Simulation summary

Within r2SCAN, a Pd_Cu center (site 2 of 3) in tetragonal MoCu5 (P4/mmm, no. 123) (1 in 45) (remark: doubtful) is found to have a DOS near EF (about ±0.4 eV) of 0.472 states/eV per atom.
monoclinic IrP2(010) (P21/c, no. 14) (8.7 Å film) was studied in HSE06 (remark: doubtful: it includes the strain energy of another functional's geometry), where its surface formation energy equals 1.98 J m-2.
Within PBEsol+DMFT, a Se_S center (3-fold site) in trigonal LiMn3S4F2 (P-3m1, no. 164) (1 in 12) is found to have a largest long-lived d-shell local moment in the paramagnetic state of 4.650 Bohr magnetons and a max. instantaneous d moment of 4.685 Bohr magnetons.
Within SevenNet-0 (machine-learned potential), tetragonal HfIrCoAl (I-4m2, no. 119) is found to have a polycrystalline longitudinal elastic wave velocity vl of 3.983 km s⁻¹, a transverse acoustic velocity vT in polycrystalline form of 0.865 km s⁻¹ and a Debye temperature from elastic wave velocities of 119.5 K.
Bi substituting for Hf in Co2HfSi2 (I4/mmm) (1 in 5) was studied in PBEsol, where its energy of substitution equals 4.31 eV.
Within HISS, tetragonal Ta8Co(110) (I4/mmm, no. 139) (20.3 Å film) is found to have a work function of 5.10 eV.
orthorhombic Mn4GaAl (Cmmm, no. 65) was studied in r2SCAN (remark: doubtful: a missing or small moment may come from starting with too little spin, or none), where its heat of formation equals 0.10 eV atom⁻¹.
Within HSE06, orthorhombic Ir5In3 (Cmmm, no. 65) is found to have a DOS near EF (about ±0.4 eV) of 0.507 states/eV per atom.
Within PBEsol, tetragonal SrPdAl3(100) (I4mm, no. 107) (8.7 Å film) is found to have a work function of 3.78 eV.
A neutral Hf vacancy in HfNi2Si2 (P4/nmm) (40-atom cell) was studied in HSE06, where its DOS near EF (about ±0.4 eV) equals 0.372 states/eV per atom.
Within r²SCAN+SOC, a neutral Pd_Cu center in orthorhombic Ca2Pd2Cu (Immm, no. 71) (30-atom cell, from the pure elements) (remark: doubtful: it includes the strain energy of another functional's geometry) is found to have an energy of formation of -0.55 eV.
tetragonal YScAs(101) (P4/nmm, no. 129) (14.4 Å film) was studied in r2SCAN, where its surface formation energy equals 1.64 J m-2.
Within r2SCAN, an Ag_Ge center in trigonal NbGe2 (P3212, no. 153) (1 in 18) is found to have a lattice parameter along the a axis of 4.986 Å, a cell parameter along the c axis of 6.818 Å, an average of the 10 shortest interatomic distances from the doping site of 2.822 Å and a volume change per atom of 0.797 %.
Within PBE0, HfZr2SnS8 (P3m1) is found to have a computed widest band gap in the vicinity of the Fermi level of 2.418 eV and a computed HOMO-LUMO gap of 2.418 eV.
Within LDA, trigonal NiAl(11-20) (P3m1, no. 156) (4.1 Å film) (remark: doubtful: it includes the strain energy of another functional's geometry) is found to have a surface formation energy of 2.02 J m-2.
tetragonal Y5ScAl4(110) (P4/mmm, no. 123) (7.5 Å film) was studied in r²SCAN+SOC, where its work function equals 3.52 eV.
monoclinic GeC (P2/m, no. 10) was studied in PET-OMat-S+D3(BJ) (machine-learned potential), where its volume equals 15.0 Å³/atom.
Within MEAM (force field), trigonal Fe4Co(10-10) (P-3m1, no. 164) (8.4 Å film) is found to have a surface formation energy of 2.14 J m-2.
rhombohedral CdSnAsSb(11-20) (R3m, no. 160) (8.9 Å film) was studied in MS-PBEl, where its EA equals 4.32 eV.
orthorhombic NbCoAl(100) (Pnma, no. 62) (6.0 Å film) was studied in HSE06, where its work function equals 4.17 eV.
Within r2SCAN, hexagonal RuO3(11-20) (P6322, no. 182) (4.7 Å film) is found to have a work function of 6.68 eV.
hexagonal Co2PdNi(11-20) (P-6m2, no. 187) (6.4 Å film) was studied in HSE06, where its magnetic moment per atom equals 1.33 Bohr magnetons per atom.
trigonal SrCoO6At (P312, no. 149) was studied in SCAN (remark: doubtful), where its orientationally averaged effective hole mass (harmonic average) equals 4.614 mₑ.
tetragonal Ta2NbWC4(110) (P4mm, no. 99) (4.4 Å film) was studied in PET-OMAD-S (machine-learned potential), where its surface formation energy equals 1.53 J m-2.